Calculated properties

* UAgSb<sub>2</sub> (uranium silver antimonide) in #129: HISS magnetic moment 0.57 μB/atom
* Ta<sub>3</sub>B<sub>2</sub> (tantalum boride) in #127, -1.5% biaxial strain in the (110) plane: r2SCAN meta-GGA lattice constant a 6.173 Å, lattice constant c 3.243 Å, density 15.17 g/cm³, mean distance to the nearest neighbour 2.228 Å, shortest distance from B to its first shell of neighbours 1.867 Å, longest distance from B to its first shell of neighbours 1.916 Å [measured: unstrained Ta3B2 (D5a, tetragonal, P4/mbm): density = 15.01 g/cm³; unstrained Ta3B2 (U3Si2 type, P4/mbm): a = 6.176, c = 3.284 Å]
* silver indium selenide in #43: r2SCAN meta-GGA lattice constant a 8.695 Å, lattice constant b 8.695 Å, lattice constant c 11.88 Å, density 5.630 g/cm³, mean distance to the nearest neighbour 2.621 Å [measured: AgInSe2 (chalcopyrite, I-42d): density = 5.81 g/cm³ (X-ray)]
* Lu<sub>2</sub>Ge<sub>2</sub>O<sub>5</sub> in #164: rev-vdW-DF2 (remark: without LO-TO splitting) highest zone-center phonon 487 cm-1
* Ag<sub>2</sub>CoAl<sub>3</sub> intermetallic in #123: r2SCAN meta-GGA density 6.782 g/cm³, mean distance to the nearest neighbour 2.624 Å, lattice constant a 2.949 Å, lattice constant c 10.01 Å, mean distance from the Ag site to its 12 nearest neighbours 2.836 Å
* InAl4P4Sb in R3m, +1% biaxial strain in the (0001) plane: r2SCAN meta-GGA volume 23.5 Å³/atom
* DyPdAl<sub>2</sub> intermetallic in #63: HSE06 hybrid DFT calculated band gap 0.00 eV
* Ta<sub>3</sub>Ag intermetallic in #223: HSE06 hybrid DFT calculated band gap 0.00 eV
* La<sub>4</sub>CuO<sub>7</sub> (lanthanum copper oxide) in #12, +0.8% uniaxial strain along [100]: WC density of states within about 0.4 eV of the Fermi level 0.064 states/eV per atom
* PS3F in Pc, +1.2% biaxial strain in the (100) plane: revPBE0 calculated smallest direct gap 4.226 eV
* Ti<sub>2</sub>IrRh<sub>5</sub> intermetallic in #139: DFT-LDA density of states within about 0.2 eV of the Fermi level 0.936 states/eV per atom
* Hf2ZrNi4As4 in I-42m: HISS (remark: doubtful) electron effective mass 0.44 m_e
* Ti<sub>2</sub>FeCo intermetallic in #123: DFT (PBEsol) formation energy -0.45 eV/atom
* Cd<sub>2</sub>ScBiO<sub>6</sub> (cadmium scandium bismuth oxide) in #146: r2SCAN meta-GGA hole mass (harmonic mean over directions) 2.678 m_e
* Hf3TiFe8 in R3m, +1.5% biaxial strain in the (10-10) plane: DFT (PBEsol) (remark: doubtful) volume 13.5 Å³/atom
* Zn₆SSeTe₄ in No. 8: PET-MAD-S 1.6 (machine-learned potential) bulk modulus 35 GPa